PBEsol run on Sn₂Ge₂SeS₇, isolated sheet finished: mean distance to the nearest neighbour = 2.458 Å, height between the outermost atoms = 3.015 Å, lattice constant a = 7.079 Å, lattice constant b = 12.29 Å, mean distance from Se to its 3 nearest neighbours = 2.589 Å, mean distance from S to its 3 nearest neighbours = 2.495 Å
PBEsol run on ZnSiCS (R3m, no. 160), (112̄0) surface plane, d_slab = 6.6 Å finished: mean distance to the nearest neighbour = 1.951 Å, distance between the film's outermost nuclei = 6.011 Å, shortest distance between two atoms = 1.767 Å
LDA run on SrPtAs (P6₃/mmc, no. 194), (112̄0) surface plane, d_slab = 4.2 Å finished: mean distance to the nearest neighbour = 2.586 Å, distance between the film's outermost nuclei = 3.052 Å, shortest distance between two atoms = 2.379 Å
PBE run on NiAl (Pmmn), (001) surface, 10.2 Å film finished: mean distance to the nearest neighbour = 2.447 Å, distance between the film's outermost nuclei = 8.447 Å, shortest distance between two atoms = 2.440 Å
PBEsol run on IrO₂, film with its surfaces parallel to the (001) planes, thickness ≈ 10 Å, Sn substituted for the outermost Ir finished: mean distance to the nearest neighbour = 1.959 Å, distance from a replaced site to the nearest atom of the rest of the film = 2.004 Å
PBEsol run on anatase HfO₂ (I4₁/amd, no. 141), (100) surface plane, d_slab = 7.9 Å finished: mean distance to the nearest neighbour = 1.980 Å, distance between the film's outermost nuclei = 6.195 Å, shortest distance between two atoms = 1.926 Å
PBEsol run on In₃P₂Sb (I4̄m2, no. 119), (100) surface plane, d_slab = 6.5 Å finished: mean distance to the nearest neighbour = 2.589 Å, distance between the film's outermost nuclei = 5.167 Å, shortest distance between two atoms = 2.538 Å
PBEsol run on GeSi₄C (P3m1, no. 156), (112̄0) surface plane, d_slab = 5.4 Å finished: mean distance to the nearest neighbour = 2.118 Å, distance between the film's outermost nuclei = 4.623 Å, shortest distance between two atoms = 1.604 Å
PBE run on In2TeSe (P4/mmm), (110) surface, 15.3 Å film finished: mean distance to the nearest neighbour = 2.962 Å, distance between the film's outermost nuclei = 12.85 Å, shortest distance between two atoms = 2.805 Å
PBEsol run on orthorhombic Ni₂Ge, (010) surface plane, d_slab = 5.7 Å finished: mean distance to the nearest neighbour = 2.357 Å, distance between the film's outermost nuclei = 4.097 Å, shortest distance between two atoms = 2.329 Å
PBEsol run on AgP₂ (P2₁/c, no. 14), (001) surface plane, d_slab = 7.1 Å finished: mean distance to the nearest neighbour = 2.244 Å, distance between the film's outermost nuclei = 5.965 Å, shortest distance between two atoms = 2.104 Å
PBEsol run on GaAlN₂ (P4̄m2, no. 115), (100) surface plane, d_slab = 7.9 Å finished: mean distance to the nearest neighbour = 1.872 Å, distance between the film's outermost nuclei = 6.352 Å, shortest distance between two atoms = 1.793 Å
PBE run on TaTiO₄ (Cmmm, no. 65), (010) surface plane, d_slab = 6.8 Å finished: mean distance to the nearest neighbour = 1.955 Å, distance between the film's outermost nuclei = 6.284 Å, shortest distance between two atoms = 1.916 Å
PBE run on rocksalt ScN (Fm3̄m, no. 225), (001) surface plane, d_slab = 6.8 Å finished: mean distance to the nearest neighbour = 2.204 Å, distance between the film's outermost nuclei = 4.425 Å, shortest distance between two atoms = 2.194 Å
PBE+D3(BJ) run on WSSe (R3m, no. 160), isolated sheet, 2-layer stack finished: mean distance to the nearest neighbour = 2.454 Å, height between the outermost atoms = 9.518 Å, mean spacing of the layers = 6.258 Å
PBE run on Al₂CS (R3m, no. 160), (112̄0) surface plane, d_slab = 3.5 Å finished: mean distance to the nearest neighbour = 2.014 Å, distance between the film's outermost nuclei = 2.378 Å, shortest distance between two atoms = 1.925 Å
PBEsol run on InAlN₂ (Pna2₁, no. 33), (100) surface plane, d_slab = 14.3 Å finished: mean distance to the nearest neighbour = 1.920 Å, distance between the film's outermost nuclei = 12.52 Å, shortest distance between two atoms = 1.766 Å
PBE run on stishovite (SiO₂) (P4₂/mnm, no. 136), (001) surface plane, d_slab = 4.0 Å finished: mean distance to the nearest neighbour = 1.664 Å, distance between the film's outermost nuclei = 2.982 Å, shortest distance between two atoms = 1.634 Å
PBE run on Nb₂Mo₃ (C2/m, no. 12), (100) surface plane, d_slab = 6.5 Å finished: mean distance to the nearest neighbour = 2.632 Å, distance between the film's outermost nuclei = 4.875 Å, shortest distance between two atoms = 2.591 Å
PBEsol run on HfZrNbN₃ (Imm2, no. 44), (010) surface plane, d_slab = 8.9 Å finished: mean distance to the nearest neighbour = 2.182 Å, distance between the film's outermost nuclei = 6.991 Å, shortest distance between two atoms = 2.121 Å
r²SCAN run on Au2Ag (P-3m1), (0001) surface, 21.1 Å film finished: mean distance to the nearest neighbour = 2.893 Å, distance between the film's outermost nuclei = 19.19 Å, shortest distance between two atoms = 2.893 Å
PBEsol run on TaNb₃, film with its surfaces parallel to the (110) planes, thickness ≈ 12 Å, W substituted for the outermost Nb finished: mean distance to the nearest neighbour = 2.709 Å, height between the outermost atoms = 9.127 Å, distance from a replaced site to the nearest atom of the rest of the film = 2.651 Å
PBEsol run on TiNbO₄ (Cmmm, no. 65), (010) surface plane, d_slab = 10.1 Å finished: mean distance to the nearest neighbour = 1.928 Å, distance between the film's outermost nuclei = 9.333 Å, shortest distance between two atoms = 1.817 Å
PBE run on BaSnF₆ (R3̄, no. 148), (112̄0) surface plane, d_slab = 3.8 Å finished: mean distance to the nearest neighbour = 2.077 Å, distance between the film's outermost nuclei = 2.681 Å, shortest distance between two atoms = 1.994 Å